the reaction CH2CH* → C2H2* + H* on Al-terminated γ-TiAl(110)
functional: r²SCAN+rVV10//rev-vdW-DF2
remark: the same calculation in rev-vdW-DF2 missed its lab check; the slab's lower magnetic state isn't used
E_TS − E_IS, with the adsorbed reactant as initial state: 0.40 eV

Ti(N(CH₃)₂)* → Ti* + N(CH₃)₂* on Ti₅Si₃(0001) (mixed Si/Ti termination)
functional: rev-vdW-DF2
remark: this method missed its lab check; the program warned about an electronic state
E_TS − E_IS, with the adsorbed reactant as initial state: 0.64 eV